DFT results

## α-cristobalite SiO₂(101) surface with a single-silanol density of 4.9 nm⁻², reaction O-BCl2* + H2O → O-BCl(OH)* + HCl (co-reactant's ligand exchange; following O-H* + BCl3 → O-BCl2* + HCl; the grafted B is bonded to one O of the surface), 1.63 nm² surface cell
HSE06-D3(BJ)//r2SCAN+rVV10 results
remark: r2SCAN+rVV10 missed its lab check on barriers
activation barrier (from the adsorbed state): 0.48 eV
transition-state energy (relative to the separated reactants): -0.46 eV
reverse barrier (from the adsorbed products): 0.43 eV
overall barrier (largest rise from any state to a later one, desorption included): 0.49 eV

## otherwise H-saturated Si(001)(2×1) containing rebonded SB steps, reaction Si4H10(g) → Si2H5* + Si2H5* (dissociative adsorption) at two neighbouring rebonded atoms at a step's foot (bare Si and bare Si), 4.73 nm² surface cell
r2SCAN+rVV10 results
remark: this method missed its lab check on barriers; a barrierless path may exist; a lower path may exist
activation barrier (from the adsorbed state): 0.32 eV
transition-state energy (relative to the separated reactants): -0.37 eV
reverse barrier: 2.43 eV
overall barrier (largest rise from any state to a later one): 0.32 eV